DFT results

At the SevenNet-0 (machine-learned potential) level, KTl2TaO4 (Cm) (biaxial ε_∥ = -0.5%, (001) plane) shows an atomic volume of 22.1 Å^3/atom.